{"compound": "LaScO3/SrHfO3 (substrate: KNbO3(001))", "method": "a dielectric-dependent hybrid + SOC", "remark": "this method failed a lab check: barrier for electrons", "electron barrier from the first layer into the second [eV]": -0.419}